* BC31, atomically thin sheet: GGA-PBEsol lattice constant a 9.885 Å, height between the outermost atoms 0.000 Å
* SnGe3 (space group P3m1, No. 156): GGA-PBEsol lattice constant a 4.154 Å, lattice constant c 6.874 Å, density 5.442 g/cm³, mean distance to the nearest neighbour 2.511 Å, shortest distance between two atoms other than H 2.468 Å
* Lu2CdS4 (space group I41/amd), Tl substituting for Cd, 1 in 4: GGA-PBE lattice constant a 7.912 Å, lattice constant c 11.15 Å, mean distance from the doped site to its 4 nearest neighbours 2.709 Å, change in volume per atom 1.713 %
* TiNb3Co8 (space group P-4m2): GGA-PBEsol lattice constant a 4.676 Å, lattice constant c 6.612 Å